Computed values

Task: estimate the r2SCAN meta-GGA result for FeMnGe in Pmmn, no. 59.
Answer: net spin moment 1.83 Bohr magnetons per atom

Q: What does DFT (PBEsol) give for the (110) GdMg3 surface in Fm-3m, no. 225 (7.7 Å thick layer) (remark: not the ground state)?
A: The net spin moment is 1.90 Bohr magnetons per atom.

Task: estimate the TM result for the (110) AlNiPdRh surface in F-43m, no. 216 (6.3 Å thick layer).
Answer: net spin moment 0.29 Bohr magnetons per atom

Task: estimate the DFT (PBEsol) result for RhCoMo6 in Pm-3, no. 200.
Answer: net spin moment 0.19 Bohr magnetons per atom

Q: What does r2SCAN meta-GGA give for Ir7Fe5 in Cmmm, no. 65 (remark: not the ground state)?
A: The net spin moment is 1.28 Bohr magnetons per atom.

Task: estimate the r2SCAN meta-GGA result for the (010) CrNa2F4 surface in P2_1/c, no. 14 (9.4 Å thick layer).
Answer: net spin moment 0.57 Bohr magnetons per atom

Q: What does DFT (PBEsol) give for PbFCl-type TbOCl?
A: The net spin moment is 2.00 Bohr magnetons per atom.

Task: estimate the DFT (PBEsol) result for the (110) BiInCuCo surface in Pmc2_1, no. 26 (6.4 Å thick layer).
Answer: net spin moment 0.26 Bohr magnetons per atom